DFT results

(101)-oriented alpha-cristobalite SiO₂ with 4.9 Q3 Si-OH surface sites per nm², band of the symmetric Hf-N stretch of N bonded to two C and Hf (mixed with the rock of CH3 bonded to N; symmetric N-C stretch of CH3 bonded to N; one mode per cell) at the reacting site after the step Mg-O-H* + Hf(NMe2)4 → Mg-O-Hf(NMe2)3* + HNMe2 (earlier: MgCp2 binds at O-H and loses Cp as CpH, then H2O replaces the grafted group's Cp with OH, releasing CpH), 1.6 nm² surface cell | r2SCAN+rVV10 (remark: such values missed their lab check in r2SCAN+rVV10; the product may have lower forms) | ν̃_harm 534 1/cm | vibrational wavenumber in the harmonic approximation with hydrogen exchanged for deuterium 473 1/cm
bare Mo(110), band of the antisymmetric deformation of CH3 bonded to Mo and Si (mixed with the umbrella of CH3 bonded to N; the higher in wavenumber of 2 such; 2 modes per cell) at the reacting site after the step SiMe3(NMe2) → SiMe3* + NMe2*, 1.1 nm² cell | PBEsol (remark: such values missed their lab check in r2SCAN+rVV10; the product may have lower forms) | intensity-weighted band centre (harmonic) 1405 1/cm